Calculated properties

## CuRhScSn in #216
DFT-r2SCAN results
ε_2 at 0.5 eV excluding the intraband (Drude) term: 44
ε_2 at 0.75 eV excluding the intraband (Drude) term: 24
ε_2 at 1 eV excluding the intraband (Drude) term: 12
ε_2 at 1.25 eV excluding the intraband (Drude) term: 7.4
ε_2 at 1.5 eV excluding the intraband (Drude) term: 23
ε_2 at 2 eV excluding the intraband (Drude) term: 14

## SrLaTe2 in P-3m1
r2SCAN+rVV10 results
ε_2 at 0.5 eV excluding the intraband (Drude) term: 18
ε_2 at 0.75 eV excluding the intraband (Drude) term: 31
ε_2 at 1 eV excluding the intraband (Drude) term: 2.7
ε_2 at 1.25 eV excluding the intraband (Drude) term: 1.4
ε_2 at 1.5 eV excluding the intraband (Drude) term: 1.6
ε_2 at 2 eV excluding the intraband (Drude) term: 2.4

## Nb2Pd3 in #139
DFT-r2SCAN results
ε_2 at 0.5 eV excluding the intraband (Drude) term: 86
ε_2 at 0.75 eV excluding the intraband (Drude) term: 75
ε_2 at 1 eV excluding the intraband (Drude) term: 69
ε_2 at 1.25 eV excluding the intraband (Drude) term: 44
ε_2 at 1.5 eV excluding the intraband (Drude) term: 32
ε_2 at 2 eV excluding the intraband (Drude) term: 21

## VZn4Zr in #216
DFT-r2SCAN results
ε_2 at 3 eV excluding the intraband (Drude) term: 16
ε_2 at 5 eV excluding the intraband (Drude) term: 8.3

## Ga5NiRh4 in #123
DFT-r2SCAN results
ε_2 at 0.5 eV excluding the intraband (Drude) term: 33
ε_2 at 0.75 eV excluding the intraband (Drude) term: 37
ε_2 at 1 eV excluding the intraband (Drude) term: 27
ε_2 at 1.25 eV excluding the intraband (Drude) term: 22
ε_2 at 1.5 eV excluding the intraband (Drude) term: 18
ε_2 at 2 eV excluding the intraband (Drude) term: 14

## Au4CaMgSc2 in #166
DFT-r2SCAN results
ε_2 at 0.5 eV excluding the intraband (Drude) term: 120
ε_2 at 0.75 eV excluding the intraband (Drude) term: 68
ε_2 at 1 eV excluding the intraband (Drude) term: 32
ε_2 at 1.25 eV excluding the intraband (Drude) term: 16
ε_2 at 1.5 eV excluding the intraband (Drude) term: 9.1
ε_2 at 2 eV excluding the intraband (Drude) term: 11

## La4Ni2Ru in #122
DFT-r2SCAN results
ε_2 at 0.5 eV excluding the intraband (Drude) term: 82
ε_2 at 0.75 eV excluding the intraband (Drude) term: 63
ε_2 at 1 eV excluding the intraband (Drude) term: 39
ε_2 at 1.25 eV excluding the intraband (Drude) term: 30
ε_2 at 1.5 eV excluding the intraband (Drude) term: 36
ε_2 at 2 eV excluding the intraband (Drude) term: 30

## In12Mg17 in #217
DFT-r2SCAN results
ε_2 at 3 eV excluding the intraband (Drude) term: 6.1
ε_2 at 5 eV excluding the intraband (Drude) term: 1.1